Simulation summary

Ba2Si5N8 (112) (No. 31) / r2SCAN (remark: may be polar) / E_surf 1.91 J m⁻²
CuAlSnS4 (No. 74) / r2SCAN / magnetization M 0.00 Bohr magnetons per atom
CsCa(CO3)F (No. 189) / HSE06 / calculated smallest direct band-gap energy Eg,dir 6.38 eV / calculated band gap with SOC 6.38 eV
HfTa3N6 (No. 206) / r2SCAN / heat of formation -1.39 eV/atom
Sr5PbNb36O96 (No. 6) / HSE06 / calculated band gap Eg 3.79 eV
HfTiCu (001) (No. 129) / the study of adsorption in HSE06+D4 (starting from r2SCAN's structures) / ΔE_H* (HSE06+D4) -1.05 eV / ΔE_N* (HSE06+D4) -4.25 eV / HSE06+D4 adsorption energy difference (H minus N) 3.21 eV
Ag2Te2S (310) (No. 12) / r2SCAN+rVV10 / E_surf 0.33 J m⁻²
weberite-type La3TaO7 (No. 63) / r2SCAN / bulk modulus B 131 GPa